The (0001) face of ZnSiAs2 (R3m, rhombohedral) was studied in r2SCAN+rVV10, where its γ_surf equals 0.60 J/m².

Within r²SCAN, the (212) face of RuCd2Sb (P42/mnm, tetragonal) is found to have a γ_surf of 0.96 J/m².

The (10-12) face of MgBeMn2Al4Mo3O16 (P3m1, trigonal) was studied in r²SCAN (remark: may be polar), where its γ_surf equals 1.46 J/m².

The (001) surface of Pb3O2(SO4) (P21/m) was studied in r²SCAN, where its γ_surf equals 0.26 J/m².

The (211) face of In3SeS3 (I-43m, cubic) was studied in r²SCAN, where its γ_surf equals 0.27 J/m².

Within r²SCAN, the (001) face of LiLa2Lu5Pd4 (P4/mmm, tetragonal) is found to have a γ_surf of 0.55 J/m².

The (110) face of Zn5Ni2O9 (I41/acd, tetragonal) (non-spin-polarized) was studied in r2SCAN+U, where its γ_surf equals 1.18 J/m².

Within r²SCAN, the (110) face of Co2P (Pnma, orthorhombic) is found to have a γ_surf of 1.97 J/m².

The (01-15) face of MoZnAs2 (R3m, rhombohedral) was studied in r²SCAN (remark: perhaps lowered by a distortion), where its γ_surf equals 0.96 J/m².

Within r2SCAN+rVV10, the (101) face of CsSrAsSe4 (P212121, orthorhombic) (remark: perhaps lowered by a distortion) is found to have a γ_surf of 0.26 J/m².

The (101) surface of CsGaSb4 (Pnma) was studied in r²SCAN, where its γ_surf equals 0.43 J/m².

Within r2SCAN+rVV10, the (10-10) surface of Sb2As (P-3m1) (remark: perhaps lowered by a distortion) is found to have a γ_surf of 0.50 J/m².

The (100) surface of MgHgSb2 (P21/c) was studied in r²SCAN, where its γ_surf equals 0.33 J/m².

Within r²SCAN, the (10-11) face of TiMo2C2 (P-3m1, trigonal) is found to have a γ_surf of 2.33 J/m².

The (107) face of Hg3Cd3In (I4mm, tetragonal) was studied in r²SCAN, where its γ_surf equals 0.47 J/m².

Within r²SCAN, the (10-10) face of PbTbF5 (P3m1, trigonal) (remark: perhaps lowered by a distortion) is found to have a γ_surf of 0.39 J/m².